First-principles data

La2Ir4RhGe3 (P-4m2), neutral La-on-Ir antisite (site 3 of 3), 30-atom cell, from the pure elements by SCAN+rVV10 (remark: doubtful: it includes the strain energy of another functional's geometry) -> defect formation enthalpy ΔH$_{f}$ 1.58 eV
NiAs-type AlAs (P63/mmc) by BEEF-vdW (remark: doubtful) -> DOS near E$_{F}$ (about ±0.4 eV) 0.215 states/eV per atom
orthorhombic Mn$_{4}$Pt$_{2}$CuAg (C222) by vdW-DF (remark: not the ground state; doubtful: it includes the strain energy of another functional's geometry) -> formation energy per atom -0.09 eV/atom
scheelite-type ScVO4 (I41/a), (101) surface, 4.4 Å film by r²SCAN -> ionisation energy 7.65 eV
monoclinic Sr$_{2}$NiGe$_{2}$ (C2/m), V$_{\mathrm{Ni}}^{0}$ defect, relative to the pure elements, supercell of 30 atoms by GGA-PBEsol -> defect formation enthalpy ΔH$_{f}$ 1.22 eV
tetragonal TaNi$_{4}$Al$_{5}$ (P4/mmm), (110) surface, 4.0-Å-thick slab by HSE12s (remark: doubtful: it includes the strain energy of another functional's geometry) -> surface formation energy 1.91 J/m^2
Ag2CuAl2 (R-3m), neutral Al vacancy, 35-atom cell, from the pure elements by SOGGA (remark: doubtful: it includes the strain energy of another functional's geometry) -> defect formation enthalpy ΔH$_{f}$ 1.35 eV
tetragonal Mg$_{2}$IrSi$_{2}$ (P4/mbm), Ir$_{\mathrm{i}}^{0}$ defect, 40-site supercell by GGA-PBEsol -> DOS near E$_{F}$ (about ±0.4 eV) 0.225 states/eV per atom